Simulation summary

[rev-vdW-DF2] H/Si(001)-(2×1), band of the wag of SiH2 bonded to two Si (one mode per cell) at the reacting site before the step H* + H* → H2(g) (with both atoms from the first of two neighbouring top atoms that aren't dimerised (SiH-H and GeH-H); each site atom also has an outer H), 2.4 nm² cell: harmonic wavenumber = 629 cm-1
[rev-vdW-DF2] hydroxylated (-111)-oriented monoclinic HfO2 surface with 2.3 × 10¹⁴ terminal and 2.3 × 10¹⁴ bridging OH per cm², band of the torsion of OH bonded to Hf (mixed with the motion of the slab's own bonds; one mode per cell) at the reacting site before the step O-H* + WF6 → O-WF5* + HF, 1.3 nm² cell (remark: such values missed their lab check in r2SCAN+rVV10; less sure, as it couples to atoms that were held): harmonic wavenumber = 544 cm-1
[rev-vdW-DF2] amorphous SiO2 with 4.1 OH per nm², band of the antisymmetric deformation of CH3 bonded to Si (6 modes per cell) at the reacting site after the step O-H* + SiMe3Cl → O-SiMe3* + HCl, 1.5 nm² cell (remark: such values missed their lab check in r2SCAN+rVV10; one small patch, and a learned potential made the glass; the product may have lower forms): harmonic wavenumber (intensity-weighted mean) = 1415 cm-1
[r2SCAN+rVV10] β-Si3N4(0001) with 6.0 NH2/nm² and 6.0 NH/nm², band of the antisymmetric C-H stretch of CH3 bonded to C (4 modes per cell) at the reacting site after the step N-H* + Hf(MeCp)2Me(OMe) → N-Hf(MeCp)2(OMe)* + CH4, 1.5 nm² cell (remark: such values missed their lab check in r2SCAN+rVV10; the product may have lower forms): harmonic wavenumber (intensity-weighted mean) = 3087 cm-1, anharmonic wavenumber (Morse estimate) = 2958 cm-1, harmonic wavenumber with D in place of H = 2285 cm-1